Calculated properties

When interstitial K in α-quartz SiO2 (P3221) (net spin 1 μB at charge 0 and 0 μB at charge -1, in a metastable form at charge 0) is calculated with r²SCAN (remark: one charge is never the lowest (negative U); such barriers missed their lab check, and real ones can be far lower), the classical barrier for electron capture at charge state 0 (configuration-coordinate diagram) is 0.01 eV, the activation barrier for capture of an electron at charge 0, Marcus model is 0.00 eV, the classical hole capture barrier at charge -1 from the configuration coordinate diagram is 1.68 eV and the Marcus barrier for valence-band hole capture by the -1 charge state is 0.75 eV.
We ran r²SCAN on an In atom (bonded to 6 O; 3.00 Å from the defect) at an O vacancy holding two H (charge +2; as one H on metal and a hydroxyl; the missing O was bonded to 2 In, 1 Ga and 1 Zn; nearest metals Ga at 1.9 Å, Zn at 2.1 Å, In at 2.3 Å, In at 2.5 Å and Zn at 3.3 Å) in amorphous InGaZnO4 cooled from the melt at 3 K/ps (remark: such values missed their lab check, which had only other elements; a learned potential made the glass) and found that its indium-115 quadrupolar coupling C_Q is 243 MHz and its EFG asymmetry parameter η is 0.78.